Calculations on an F atom (bonded to Pt of the surface) of the adsorbed product of the step WF6 → WF5* + F* on adsorbate-free Pt (111) facet (adsorbate coverage of 0.94 per nm²) with r2SCAN+rVV10 (remark: the program warned about the relaxation's electronic state; the product may have lower forms) yield an adsorbate–substrate bond distance d(F–Pt) of 1.94 Å and a Δz above the uppermost heavy atom of the adsorbate-free surface of 2.0 Å.